PrTaO4 in C2/c by HSE (remark: 4f moments left out) => magnetization M 0.00 μB per atom
CoSbSe in P213 by r2SCAN+rVV10 => magnetization M 0.00 μB per atom
Ga5Cu3La2 in P4mm by r²SCAN => magnetization M 0.00 μB per atom
Bi2PoO2 in I4/mmm by r²SCAN => magnetization M 0.00 μB per atom
MoRe in Pm-3m by r²SCAN => magnetization M 0.00 μB per atom
HgAg3 in Pm-3m by r²SCAN => magnetization M 0.00 μB per atom
Ga2HgSi6Se2 in R-3m by HSEsol => magnetization M 0.00 μB per atom
Al4Ir3Os in Im-3m by r²SCAN => magnetization M 0.00 μB per atom
RuIrSi in Pnma by HSE => magnetization M 0.00 μB per atom
Ta3Ga2InN8 in R-3m by r2SCANh => magnetization M 0.00 μB per atom
AgBa2As in Fm-3m by r2SCAN+rVV10 => magnetization M 0.00 μB per atom
Sc6Si10O29 in P-1 by r²SCAN => magnetization M 0.00 μB per atom
Bi2Pd in I4/mmm by r²SCAN => magnetization M 0.00 μB per atom
Ga5Si2As5Te4 in C222 by r2SCAN+rVV10 => magnetization M 0.00 μB per atom
CsSr2I5 in Cmcm by HSE => magnetization M 0.00 μB per atom
Ga2Cu2Ba in I4/mmm by r²SCAN => magnetization M 0.00 μB per atom